Simulation summary

formula & space group & system & theory & remark & result \\
\hline
monolayer of MoS2, then modified (S replaced by Cl: 1.4 per nm²) & - & recoil ejection of Cl from the surface, kick along the outward normal to the Cl atom, which has 3 Cl-Mo bonds to the surface and is outermost, 1.40 nm² cell at 0 K & r²SCAN molecular dynamics & not checked against measurements & estimated final outward KE of ejected Cl following a recoil of 3.235 eV 0.21 eV; estimated final outward KE of ejected Cl following a recoil of 4.45 eV 1.38 eV \\
amorphous form of InGaZnO$_{4}$ & - & O atom (bonded to 1 In, 2 Ga and 1 Zn; 2.49 Å from the defect) at an O vacancy with one H 4.1 Å away (charge -1; as H on metal; the missing O was bonded to 2 Ga and 1 Zn; the metals nearest to the vacant site are In at 2.0 Å, In at 2.1 Å, In at 2.4 Å, Ga at 2.8 Å and Ga at 3.5 Å) & HSE06 on r²SCAN geometries & such values missed their lab check; a learned potential made the glass; it may ionize in a larger cell; metals trap two of the electrons, and in HSE06 such forms are almost never as stable as charge +1 & ¹⁷O NMR quadrupolar coupling parameter C_Q 1.66 MHz \\
near-interfacial oxygen vacancy in the Si$_{2}$N$_{2}$O/Si(001) system & - & z = 4.5 Å into a-Si$_{2}$N$_{2}$O (z = 0 at interface 1), bonding neighbors: 2 Si & TASK & one site in one model; shallow levels aren't counted & thermodynamically stable charge state across the entire band gap of Si 0.00 e \\
In-Zn-O in the amorphous phase (In:Zn at. ratio 1:3) & - & O atom (of a hydroxyl; neighbours Zn at 2.07 Å (which has 4 O), In at 2.22 Å (6 O), In at 2.35 Å (6 O); H at 0.974 Å; 0.97 Å from the defect) at interstitial H (charge +1; as a hydroxyl; nearest metals Zn at 2.4 Å, In at 2.5 Å, Zn at 2.5 Å, In at 2.6 Å and Zn at 3.0 Å) & LAK with a full core hole on r²SCAN geometries & such values missed their lab check; a learned potential made the glass & shift in the O K-edge absorption threshold with respect to the same atom without the defect 2.13 eV; ΔE$_{centroid}$ (O K-edge XAS, relative to the same atom without the defect) 0.84 eV \\
gaseous CoH(cod) & - & name: (1,5-cyclooctadiene)hydridocobalt & G0W0@ωB97X-D3(BJ)//ωB97X-D3(BJ) & not checked against measurements; a ground state's spin is unsure & ionisation energy of occupied level 7, counted from the highest, degenerate levels grouped 8.6 eV; ionisation energy of occupied level 8, counted from the highest, degenerate levels grouped 8.8 eV; ionisation energy of occupied level 9, counted from the highest, degenerate levels grouped 9.7 eV; ionisation energy of occupied level 10, counted from the highest, degenerate levels grouped 10.0 eV; ionisation energy of occupied level 11, counted from the highest, degenerate levels grouped 10.5 eV; ionisation energy of occupied level 12, counted from the highest, degenerate levels grouped 10.8 eV \\
a-InGaZnO (In:Ga:Zn = 10:1:1) & - & In atom (bonded to 6 O; 3.38 Å from the defect) at an O vacancy holding one H (charge -1; as H on metal; the missing O was bonded to 4 In; nearest metals In at 2.0 Å, In at 2.4 Å, Zn at 2.6 Å, In at 2.8 Å and In at 2.8 Å) & DFT-r2SCAN & not checked against measurements; a learned potential made the glass; it may ionize in a larger cell; metals trap two of the electrons, and in HSE06 such forms are almost never as stable as charge +1; includes a lasting rearrangement of the glass; without the cell's charged background, about 0.2 eV higher per unit of positive charge; with the core hole its sign may differ & initial-state In 1s core-level binding energy shift relative to the In average in the defect-free film -0.24 eV; initial-state chemical shift of the In 1s XPS binding energy from the same atom's defect-free value 0.13 eV \\
the reaction MoBr4* → MoBr3* + Br* on Mo(110) precovered with 14.3 Zn per nm² & - & 1.12 nm² cell & rev-vdW-DF2 & this method missed its lab check on clean surfaces' barriers; the clean surface's value is doubtful & change in apparent activation energy relative to the clean surface, both measured from the gas phase 4.50 eV \\
hydroxylated hexagonal La$_{2}$O$_{3}$(0001) surface at a coverage of 10.0 OH nm⁻² & - & C atom (in CH3Al; bonded to 3 H and Al) of the adsorbed product of the step O-H* + O-AlMe2* → (O)2AlMe* + CH4 (earlier: AlMe3 monomer binds at O-H and loses Me as CH4), adsorbed at an areal density of 0.83/nm² & PBEsol ΔSCF on r²SCAN+rVV10 geometries & not checked against measurements; one of several forms of this termination; the surface is metastable, as it has a lower form; the product may have lower forms; a little less sure, as it converged slowly & C 1s XPS chemical shift vs. gas-phase Al(CH3)3 (its C bonded to 3 H and Al) -2.20 eV \\
Si-I & - & Sn$_\text{Si}$-C$_\text{i}$, total magnetic moment 1 μB for q = +1 and 0 μB for q = 0 & DFT-r2SCAN & such values missed their lab check & reorganization energy in charge state +1, from the optimized geometry of charge state 0 0.08 eV; Huang–Rhys S of the final charge state +1 after a vertical transition at the geometry of charge state 0 2.9; effective harmonic phonon energy of the q = +1 potential energy curve in the +1/0 configuration coordinate diagram 28 meV; reorganization energy in charge state 0, from the optimized geometry of charge state +1 0.09 eV; Huang–Rhys S of the final charge state 0 after a vertical transition at the geometry of charge state +1 3.0; effective harmonic phonon energy of the q = 0 potential energy curve in the +1/0 configuration coordinate diagram 29 meV \\
cubic ordered Mg$_{0.125}$Zn$_{0.875}$Se & No. 216 & P$_\text{Zn}$ defect, ordered alloy, 24g site, CN = 4 (Se), mean bond 2.46 Å & DFT-r2SCAN & - & P–Se nearest-neighbour bond length for charge +3 2.26 Å; phosphorus displacement from the lattice site in the +3 charge state 0.02 Å; P–Se nearest-neighbour bond length for charge +2 2.37 Å; phosphorus displacement from the lattice site in the +2 charge state 0.01 Å; P–Se nearest-neighbour bond length for charge +1 2.46 Å; phosphorus displacement from the lattice site in the +1 charge state 0.06 Å \\
In-Zn-O in the amorphous phase (In:Zn at. ratio 2:1) & - & In atom (bonded to 5 O; 3.16 Å from the defect) at interstitial H (charge +1; as a hydroxyl; nearest metals Zn at 2.3 Å, In at 2.6 Å, In at 2.7 Å, In at 2.8 Å and In at 3.0 Å) & HSE06 on r²SCAN geometries & such values missed their lab check, which had only other elements; a learned potential made the glass & QCC C_Q for In-115 192 MHz \\
rhombohedral Al$_{2}$O$_{3}$ & No. 167 & (01$\bar{1}$2) cleavage through a layer of substitutional Sc on Al sites, corundum-type structure, 2.05 Sc per nm² or 1 per 2 primitive cells of the plane, neutral cell, cut between atomic planes 1.35 Å apart, with O outermost on both sides & DFT-r2SCAN & on a k-mesh that may miss the band edges & theoretical energy gap E$_{g}$ with the separation across the cleavage plane rigidly increased by 2.2 Å 3.13 eV \\
Si on the Hf sublattice at the 180° domain boundary on (010) in polar orthorhombic HfO$_{2}$ (Pca2_1, No. 29) & - & tetragonal pattern kept, polar layers in register, -2% biaxial strain transverse to the polar axis, charge 0, defect at (0, 0, 0) (non-polar parent cell), 1 defect per 52 Å² of wall & r²SCAN on r²SCAN+rVV10 geometries & not checked against measurements; the wall slides freely from some places; the wall is held partway through a step, so it depends on the defects' spacing & defect–wall interaction energy, with attraction counted as positive 0.705 eV \\
isolated neutral Lu–Lu diatomic system & - & state: lowest found, energy reference: free atoms & scalar-relativistic r²SCAN & not checked against measurements & E$_{int}$ at R = 0.4 Å 9608.7 eV; E$_{int}$ at R = 0.45 Å 6634.9 eV; E$_{int}$ at R = 0.5 Å 4707.4 eV; E$_{int}$ at R = 0.6 Å 2417.1 eV; E$_{int}$ at R = 0.7 Å 1298.3 eV; E$_{int}$ at R = 0.8 Å 731.0 eV \\
Ga-Zn-O in the amorphous phase (Ga:Zn at. ratio 1:1) & - & O atom (bonded to 2 Ga and 1 Zn at 1.81 to 1.97 Å), pristine structure from quench run 5 & HSE06 on r²SCAN geometries & such values missed their lab check; a learned potential made the glass & ¹⁷O NMR quadrupolar coupling parameter C_Q 4.12 MHz \\
Ga solute at the (10$\bar{1}$2)[1$\bar{2}$10] symmetrical tilt grain boundary in hcp Ru & - & replacing Ru at the most compressed boundary site, coverage of one solute atom per 0.69 nm² & DFT-r2SCAN & this method missed its lab check & segregation energy ΔE$_{seg}$ from a bulk Ru substitutional site (negative if bound) -0.64 eV \\
Al(acac)(CH3)2 adsorbed on Al-terminated Ni2Al3(10-11) & - & acac: acetylacetonate & rev-vdW-DF2 & - & shortest adsorbate-to-substrate C–Al bond distance 2.13 Å; shortest adsorbate-to-substrate O–Al bond distance 1.88 Å; adsorbate Al–C bond length 1.97 Å; longest intra-adsorbate C-C bond length 1.52 Å; largest Al-O bond length inside the adsorbate 1.90 Å; largest C-O bond length inside the adsorbate 1.49 Å \\
the transition state of the gas-phase ligand exchange Ni(CH2CHCH2)Cp + SiH(CH3)3 → NiHCp + Si(CH2CHCH2)(CH3)3 & - & triplet path & ωB97X-D3(BJ) & - & modulus of the imaginary frequency ω‡ 94 cm-1; length of the additional Ni-Si bond between the two reactants 2.57 Å; Mayer bond order of the additional Ni–Si bond between the two reactants 0.32; net charge of the first reactant fragment from Hirshfeld population analysis 0.12 e; total spin population on the atoms of the first reactant 1.86 \\
near-interface Al vacancy in Al$_{2}$O$_{3}$/Al$_{0.25}$Ga$_{0.75}$N(0001) & - & interface 1: Ga-polar Al$_{0.25}$Ga$_{0.75}$N(0001) against Al$_{2}$O$_{3}$, site 3.4 Å into Al$_{0.25}$Ga$_{0.75}$N with 4 N neighbours & DFT-HSE06 & one site in one model; a broken-symmetry spin state; this method missed its lab check & spacing of the (q/q−1) and (q+1/q) charge transition levels, U_eff = ε(q/q−1) − ε(q+1/q), at q = 0 0.54 eV \\
amorphous SiO$_{2}$ terminated with 2.1 OSiMe3 and 2.1 OH per nm² & - & C atom (in C5H9N2, which has no bond to the surface; bonded to H, C and N; one of 2 alike) of reacted 1,3-dimethylimidazol-2-ylidene (turned into C5H9N2 (with H from the slab, with no bond to the surface)), adsorbed at an areal density of 0.69/nm² & r²SCAN ΔSCF on r²SCAN+rVV10 geometries & its lab check passed, but had no case like this; one small patch, and a learned potential made the glass; the surface is metastable, as it has a lower form; other products may be lower & C 1s BE (vs. E$_{vac}$ of the adsorbate-free surface, one-point calibration to experiment) 291.79 eV \\
amorphous In-Ga oxide (In:Ga = 1:2) & - & O atom (bonded to 2 Ga at 1.77 to 1.78 Å), defect-free, quenched sample 6 & HSE06 on r²SCAN geometries & such values missed their lab check; a learned potential made the glass & ¹⁷O NMR quadrupolar coupling parameter C_Q -6.91 MHz \\
an O vacancy with added N near the interface of SiO2 on the polar faces of 4H-SiC & - & 0.7 Å into the amorphous SiO2 from interface 2, the C face, (000-1), of 4H-SiC against SiO2 & DFT-HSE06 & one site in one model; not checked against measurements & energy of the passivation reaction with atoms taken from or returned to N$_{2}$ molecules, for a Fermi level in the middle of the 4H-SiC band gap (negative when exothermic) 0.49 eV; defect passivation reaction energy from NH$_{3}$ evolving 3/2 H$_{2}$, exothermic negative, E$_{F}$ at midgap of 4H-SiC 1.60 eV \\
a shorted capacitor of tetragonal (P42/nmc) HfO2 (100) between Ir(110) electrodes & - & 8 cation planes thick, clamped to the polar phase's lattice, pseudocubic indices, fourfold axis in the plane along the polar phase's long axis, fcc Ir strained to fit the film, abrupt single-domain model & RPBE on r²SCAN+rVV10 geometries & the same calculation in HSE06 missed its lab check & two-interface average electron barrier Φ$_{e}$ 2.05 eV; (Φ$_{p}$,top + Φ$_{p}$,bottom)/2 2.67 eV \\
Ga-Zn-O in the amorphous phase (Ga:Zn at. ratio 1:5) & - & Zn atom (bonded to 4 O at 1.95 to 2.09 Å), pristine structure from quench run 7 & HSE06 on r²SCAN geometries & such values missed their lab check; a learned potential made the glass; the sign means little, as η is near 1 & ⁶⁷Zn quadrupolar coupling constant C_Q 17.8 MHz \\
bare Al(111) substrate & - & ordered monolayer of the amine C10H6F17N (R-NH2 → RNH2*, R = 1H,1H,2H,2H-perfluorodecyl), Γ = 3.63 molecules nm⁻², 1/cell & rev-vdW-DF2 & this kind of calculation missed its lab check; such tilts were far too large & inclination of the molecular tails to the surface normal 31 ° \\
amorphous form of Ga$_{2}$O$_{3}$ & - & O atom (bonded to 3 Ga; 3.29 Å from the defect) at an O vacancy (charge +2; the missing O was bonded to 3 Ga; nearest metals Ga at 2.1 Å, Ga at 2.1 Å, Ga at 2.2 Å, Ga at 3.1 Å and Ga at 3.1 Å) & DFT-r2SCAN & not checked against measurements; a learned potential made the glass; without the cell's charged background, about 0.2 eV higher per unit of positive charge; with the core hole its sign may differ & initial-state O 1s core-level binding energy shift relative to the O average in the defect-free film 0.55 eV; initial-state chemical shift of the O 1s XPS binding energy from the same atom's defect-free value 0.85 eV \\
4H-SiC & No. 186 & Cl$_\text{C}$-Ga$_\text{Si}$, 4H, charge state +1, spin 1/2, hh configuration on C and Si sites, near-Cs symmetry & PBEsol on HSE06 geometries & - & summed spin population Σρ(C) 0.30 electrons; summed spin population Σρ(Cl) 0.02 electrons; summed spin population Σρ(Ga) 0.00 electrons; summed spin population Σρ(Si) 0.67 electrons \\
rhombohedral AlF$_{3}$ & - & Mn$_\text{i}$ defect & r²SCAN with HSE06 band edges & a lower state may be missing; less sure for a partly filled d or f shell; an unsure finite-size correction; the carriers may be the host's own; a charge may not be stable; the host's gap may be too narrow; the guest may have taken a host atom's site & (4+/3+) charge transition level above the VBM 0.56 eV; (4+/3+) charge transition level below the CBM 9.96 eV; (3+/2+) charge transition level above the VBM 0.75 eV; (3+/2+) charge transition level below the CBM 9.76 eV \\
cubic BN & No. 216 & Mg$_\text{B}$-V$_\text{N}$, charge +2, atom: B with 3 N at 1.46 Å, 1.9 Å from the defect & HSE06 ΔSCF on r²SCAN geometries & such values missed their lab check, which had only other elements & B 1s binding energy shift with respect to the pristine bulk 2.04 eV \\
bare Pt(111) substrate & - & ordered monolayer of the carboxylic acid C9H18O2 (R-COOH → RCOO* + ½ H2, R = octyl), Γ = 5 molecules nm⁻², 1/cell & r²SCAN+rVV10 on rev-vdW-DF2 geometries & not checked against measurements & monolayer formation energy per molecule from the uncoated substrate and the vapor (negative values favorable) -1.00 eV; φ (uncoated substrate) 5.84 eV \\
β-Si$_{3}$N$_{4}$(0001) covered with NH$_{2}$ (6.0 nm⁻²) and NH (6.0 nm⁻²) & - & band of the N-H stretch of weakly hydrogen-bonded NH bonded to two Si (2 modes per cell) at the reacting site before the step Ru(chd)(CO)3 → Ru(chd)(CO)2* + CO (chd = 1,3-cyclohexadiene), in-plane cell area of 1.5 nm² & r²SCAN+rVV10 & not checked against measurements & I$_{IR}$ per cell (E ⊥ surface) 22 km/mol \\
N impurity in a Σ7 [$\bar{1}$11](321) symmetric tilt boundary of BCC W & - & interstitial occupancy, solute areal density of 2.66×10¹⁴ cm⁻² & PBEsol with spin–orbit coupling + Landauer transport & the same calculation in r2SCAN missed its lab check on pure metals' clean boundaries; may not be converged & additional specific resistance due to the solute 0.26 fΩ m²; specific resistance 1.55 fΩ m²; mean electron reflection probability 54.5 %; ballistic Landauer conductance per unit area 0.3527 ×10¹⁵ S/m² \\